DFT results

Formula  Space group  Case  experimental value  Functional  Remark  Conduction band minimum below the vacuum level [eV]
(100) PtVO₄ surface  I4₁md  outermost layer O, subsurface PtVO₂, from the bulk band edges  -  HSE06 hybrid DFT  -  4.9
NdSeF  P4/nmm  (111) surface, ending in Nd over Se, from the bulk band edges  -  r2SCAN meta-GGA  4f levels left out  3.1
(110) Cs₂KCoF₆ surface  Immm  outermost layer F, subsurface 2 Cs, from the bulk band edges  -  r²SCAN+U  -  3.9
(001) C₈H₄O₄Sn surface  C2  outermost layer H, subsurface H and C, from the bulk band edges  -  r²SCAN+rVV10  -  2.6
(110) BiO₂ surface  C2/c  outermost layer half a plane of Bi, subsurface O, from the bulk band edges  -  r2SCAN meta-GGA  -  4.1
(101) HIO₃ surface  P2₁2₁2₁  outermost layer O, subsurface O, from the bulk band edges  -  r²SCAN+rVV10  -  4.0
(001) orthorhombic YFeO₃ surface  Pnma  outermost layer O, subsurface 2 O and Y, from the bulk band edges  -  HSE06 hybrid DFT  -  2.4
(001) Rb₂RuO₄ surface  Pnma  outermost layer Rb, subsurface 2 O, from the bulk band edges  -  HSE06 hybrid DFT  -  1.8
Bi2B8O15  P-1  (101) surface, ending in B over half a plane of O, half a plane of B, half a plane of O, O and O, from the bulk band edges  -  HSE06 hybrid DFT  -  1.5
(100) rocksalt BaSe surface  -  outermost layer BaSe, subsurface BaSe, from the bulk band edges  BaSe (cubic, Fm-3m): electron affinity 0.95 eV (298 K)  HSE06 hybrid DFT  -  2.1
BeSnAsP  I212121  (010) surface, ending in As over half a plane of P and Be2Sn2, from the bulk band edges  -  HSE06 hybrid DFT  -  3.9
AgMg2InTe4  I-42m  (110) surface, ending in AgInTe2 over Mg2Te2, from the bulk band edges  -  HSE06 hybrid DFT  -  3.9